Computed values

* Sc$_{2}$C (0001)/rhombohedral Ga$_{2}$O$_{3}$ (0001) interface: r²SCAN+rVV10 (remark: this method failed a lab check: work of separation) work of separation 2.30 J/m²